Q: What does r²SCAN give for an In atom (bonded to 6 O; 3.52 Å from the defect) at an O vacancy (charge 0; the missing O was bonded to 2 In and 1 Zn; nearest metals Zn at 1.7 Å, In at 1.9 Å, In at 2.1 Å, In at 3.3 Å and Zn at 3.5 Å) in amorphous In-Ga-Zn oxide (In:Ga:Zn = 2:1:3) (remark: not checked against measurements; a learned potential made the glass; it may ionize in a larger cell; with the core hole its sign may differ)?
A: The initial-state In 1s binding-energy shift (relative to its element's mean in the defect-free film) is 0.23 eV and the initial-state In 1s binding-energy shift (relative to the same atom without the defect) is 0.13 eV.

Q: What does r²SCAN give for an In atom (bonded to 5 O; 3.30 Å from the defect) at interstitial H (charge +1; as a hydroxyl; nearest metals Ga at 2.5 Å, In at 2.6 Å, In at 2.8 Å, Zn at 2.8 Å and Ga at 2.8 Å) in InGaZnO4 in the amorphous state (remark: not checked against measurements; a learned potential made the glass; without the cell's charged background, about 0.2 eV higher per unit of positive charge; with the core hole its sign may differ)?
A: The initial-state In 1s binding-energy shift (relative to its element's mean in the defect-free film) is 0.33 eV and the initial-state In 1s binding-energy shift (relative to the same atom without the defect) is 0.06 eV.

Task: estimate the r²SCAN result for an In atom (bonded to 6 O; 3.61 Å from the defect) at interstitial H (charge +1; as a hydroxyl; nearest metals In at 2.4 Å, In at 2.6 Å, In at 2.7 Å, In at 2.7 Å and Ga at 2.9 Å) in amorphous In-Ga oxide (In:Ga = 2:1) (remark: not checked against measurements; a learned potential made the glass; without the cell's charged background, about 0.2 eV higher per unit of positive charge; with the core hole its sign may differ).
Answer: initial-state In 1s binding-energy shift (relative to its element's mean in the defect-free film) -0.18 eV and initial-state In 1s binding-energy shift (relative to the same atom without the defect) 0.02 eV

Q: What does r²SCAN give for an In atom (bonded to 6 O; 3.92 Å from the defect) at an O vacancy holding one H (charge -1; as H on metal; the missing O was bonded to 3 In and 1 Zn; nearest metals In at 2.0 Å, In at 2.1 Å, Zn at 2.3 Å, In at 2.5 Å and Zn at 3.3 Å) in amorphous In-Ga-Zn oxide (In:Ga:Zn = 2:1:1) (remark: not checked against measurements; a learned potential made the glass; it may ionize in a larger cell; metals trap two of the electrons, and in HSE06 such forms are almost never as stable as charge +1; includes a lasting rearrangement of the glass; without the cell's charged background, about 0.2 eV higher per unit of positive charge; with the core hole its sign may differ)?
A: The initial-state In 1s binding-energy shift (relative to its element's mean in the defect-free film) is 0.05 eV and the initial-state In 1s binding-energy shift (relative to the same atom without the defect) is 0.22 eV.